First-principles data

Calculations on W migration by the vacancy mechanism in MoN in Pnma (on Mo's site, paired with a vacancy of Mo, axes b < c < a, rich limits set by the pure elements or spontaneous vacancies, ignoring other compounds) with RPBE on r²SCAN geometries (remark: the same calculation in r2SCAN missed its lab check; the perfect host can distort, which makes this less sure; diffusion in real samples may be far faster) yield an activation energy for diffusion including vacancy formation in the molybdenum-rich limit of 3.11 eV and an activation energy for diffusion including vacancy formation in the nitrogen-rich limit of 2.67 eV.

With rev-vdW-DF2//r²SCAN+rVV10, we obtain for the reaction N2H4 → NHNH2* + H* (dissociative adsorption) on W(110) surface, no adsorbates or surface termination groups (periodic surface cell, 1.13 nm²) (remark: not checked against measurements) an adsorption energy before reaction (negative if bound) of -1.84 eV and a reaction energy ΔE, separated reactants → product of -3.14 eV.

Calculations on GaN (P63mc) with Zn on 2.78% of the Ga sites (1.2×10²¹ cm⁻³) (periodic array of neutral dopants, at the undoped r2SCAN lattice, no spin-orbit coupling) with LAK on r²SCAN geometries (remark: not checked against measurements; one dopant per cell can't show mixed charge states) yield a number of delocalised holes introduced per dopant of 1.

With rev-vdW-DF2, we obtain for the step with initial state CN* and final state C* + N* on Mo (111) a d$_{TS}$(C-N), breaking bond of 1.98 Å, a transition-state imaginary-mode wavenumber with immobile slab atoms, sign dropped of 291 cm⁻¹, a net Bader charge of the adsorbate at the transition state of -2.08 e and a ZPE correction to the forward barrier of -0.05 eV.

Calculations on an O atom (bonded to 2 In and 1 Ga at 1.81 to 2.23 Å) in amorphous In-Ga-Zn-O (In:Ga:Zn = 3:1:2) (no defects, quench #6) with DFT (r2SCAN) (remark: such values missed their lab check; a learned potential made the glass) yield a ¹⁷O quadrupole coupling constant (C_Q) of 5.18 MHz and an asymmetry η$_{Q}$ of the quadrupole coupling tensor of 0.62.

With r²SCAN-D4//ωB97X-D3(BJ), we obtain for the gas-phase dissociative electron attachment e⁻ + AlF3(py) → AlF2(py)⁻ + F (py: pyridine) (remark: not checked against measurements; a ground state's spin is unsure) a thermochemical reaction threshold ΔE(0 K) of 5.86 eV.

With r²SCAN+rVV10, we obtain for a C atom (in CO; bonded to O, and to Ir of the surface; one of 2 alike) of reacted W(CO)6 (split into C4O4W (on Ir and O) and 2 × CO (on Ir)) on Ir(111), with a quarter layer of O in fcc hollows (2×2) (coverage 0.98 per nm²) (remark: other products may be lower) a r(C-O) of 1.15 Å, a distance from adsorbate C to the bonded surface Ir atom of 1.84 Å and a vertical distance above the highest heavy atom of the adsorbate-free surface of 0.8 Å.

With DFT (r2SCAN), we obtain for an O atom (bonded to 2 In and 2 Zn; 3.09 Å from the defect) at an O vacancy holding one H (charge -1; as H on metal; the missing O was bonded to 2 In and 1 Ga; nearest metals Ga at 1.5 Å, In at 1.8 Å, In at 2.3 Å, Zn at 3.1 Å and Zn at 3.2 Å) in melt-quenched amorphous InGaZnO$_{4}$ (quench rate 3 K/ps) (remark: such values missed their lab check; a learned potential made the glass; it may ionize in a larger cell; metals trap two of the electrons, and in HSE06 such forms are almost never as stable as charge +1) a ¹⁷O quadrupole coupling constant (C_Q) of 2.44 MHz and an asymmetry η$_{Q}$ of the quadrupole coupling tensor of 0.21.

Calculations on one I atom filling a single Si vacancy 3.8 Å beneath the Co/Si-terminated (110) facet of CoSi$_{2}$ with r²SCAN+rVV10 on rescaled rev-vdW-DF2 geometries (remark: the same calculation in rev-vdW-DF2 missed its lab check on pure metals) yield an energy to replace one silicon atom with iodine, referred to gaseous HI less half a molecule of H$_{2}$ and to solid silicon of 3.82 eV.

Calculations on the (111) surface of TiSi in Pnma (outer planes as cut: Si/Ti/Si/Ti at depths of 0.0/0.6/0.8/1.0 Å, axes: 6.5 × 3.6 × 5.0 Å) with r²SCAN+rVV10//rev-vdW-DF2 (remark: not checked against measurements) yield an E$_{surf}$ of 2.2 J/m².

With PBEsol ΔSCF on r²SCAN geometries, we obtain for the O-Sn pair (ON–SnGa) in GaN (gallium(III) nitride) (charge 0, atom: O with 3 Ga at 1.89 to 1.91 Å, part of the defect) (remark: such values missed their lab check) an O 1s XPS chemical shift vs. O on the N site (q = +1) of -1.87 eV.

With rev-vdW-DF2, we obtain for decomposition of adsorbed CCHCH(O)CHCCC to adsorbed CCHCH(O)CHCC and adsorbed atomic carbon on the Ru(10$\bar{1}$1) surface (remark: this method missed its lab check) an E$_{a}$ from the adsorbed reactant of 1.38 eV.